Task: estimate the GGA-PBEsol result for Al(111) with Cr in a quarter of its top layer (remark: the added element's arrangement is assumed).
Answer: d-band center ε<sub>d</sub> (top-layer Cr, vs. E<sub>F</sub>) 0.24 eV